[r2SCAN with spin–orbit coupling] CuScTe2 (C2/m) (remark: The undoped crystal's own electrons and holes change the coefficient by 10 μV/K or more up to 10¹⁸ per cm³ at 300 K, up to 10¹⁹ at 600 K and up to 10²⁰ at 900 K, and the second set's often at heavier doping and lower temperature too. Those values hang on the gap, and on giving electrons and holes the same relaxation time. r2SCAN usually makes a gap too narrow. HSE06 gives these bands a gap of 0.48 eV): undoped electrical conductivity over relaxation time at 300 K = 0.20 ×10¹⁸ per Ω m s, undoped electrical conductivity over relaxation time at 600 K = 1.7 ×10¹⁸ per Ω m s, undoped electrical conductivity over relaxation time at 900 K = 4.6 ×10¹⁸ per Ω m s
[HSE06 with spin–orbit coupling] In2SnTe (I-42d): undoped electrical conductivity over relaxation time at 300 K = 0.028 ×10¹⁸ per Ω m s, undoped electrical conductivity over relaxation time at 600 K = 0.35 ×10¹⁸ per Ω m s, undoped electrical conductivity over relaxation time at 900 K = 1.0 ×10¹⁸ per Ω m s